Calculated properties

| Formula | Space group | Case | Theory | Remark | Result | measured |
|---|---|---|---|---|---|---|
| trigonal HgZn3Te4 | P3m1 | - | PBEsol+U | - | average electron effective mass 0.07 m_0 | - |
| monoclinic Be2HgZnS4 | Cm | - | PBEsol | without LO-TO splitting | maximum zone-center phonon frequency (no LO-TO splitting) 579 1/cm | - |
| monoclinic Sn2Si3Se6 | C2 | - | PBEsol | - | heat of formation -0.20 eV/atom | - |
| RbCdIrCl6 | P312 | - | PBEsol | doubtful | average electron effective mass 4.69 m_0 | - |
| rhombohedral AuVS2 | R-3m | - | HSE06 | - | DOS near EF (about ±0.2 eV) 0.291 states/eV per atom; Fermi-surface average of vF 3.889 10⁵ m/s | - |
| trigonal SP2O6F2 | P-3 | - | rVV10 | - | orientationally averaged effective hole mass (harmonic average) 5.215 m_0; Voigt–Reuss–Hill shear modulus 25.87 GPa; Hill-averaged Young's modulus 61.14 GPa; single-crystal elastic constant C11 104.5 GPa; single-crystal elastic constant C12 16.75 GPa | - |
| tetragonal Cu2CoSnS4 | I-42m | - | PBEsol | not the ground state | lowest ω_opt(Γ) (< 0 if imaginary) 76.54 1/cm | - |
| Al3InSe4 | Pm-3m | - | HSE06 | without LO-TO splitting | maximum zone-center phonon frequency (no LO-TO splitting) 184 1/cm | - |
| monoclinic Ti2HgCl4 | C2/m | at 1 GPa | HISS+SOC | - | calculated band gap Eg 0.48 eV | - |
| rhombohedral In3Ga2B2N7 | R3m | - | PBEsol | - | V/N 11.5 Å³ per atom | - |
| Ti2Au3Ag | P4mm | on the lattice of Sc2Au3Ag | LDA | - | DOS near EF (about ±0.2 eV) 0.838 states/eV per atom; degree of spin polarisation around EF 15.86 %; largest local spin magnetic moment μ_spin 0.243 μ_B | - |
| orthorhombic TiNi5 | Cmmm | - | EAM (force field) | - | lowest ω_opt(Γ) (< 0 if imaginary) 165.3 1/cm | - |
| monoclinic AuAgTe4 | P2/c | - | vdW-DF3-opt2 | - | heat of formation -0.04 eV/atom | - |
| orthorhombic HfGe2 | Fddd | - | PBEsol | - | calculated band gap Eg 0.00 eV | HfGe2 (Cmcm): band gap = 0 eV (a metal, no gap) |
| monoclinic N2SeS2O2 | C2/c | at 1 GPa | HSE06+D3(BJ) | - | calculated band gap Eg 2.33 eV | - |
| KMgBi | P4/nmm | - | PET-MAD-S 1.6 (machine-learned potential) | - | highest Gamma-point phonon wavenumber of the calculated cell 259.9 1/cm | - |